Simulation summary

* Si vacancy on the Si-terminated (101) surface of C11b WSi2, ideal cut, lowest-energy termination: PBEsol + transition-state theory with r2SCAN vibrations (remark: the same calculation in r2SCAN missed its lab check on pure metals' adatoms; this ideal face wouldn't be stable in equilibrium) log10 of the defect's own diffusion coefficient in cm²/s at 300 °C (across [010]) -14.6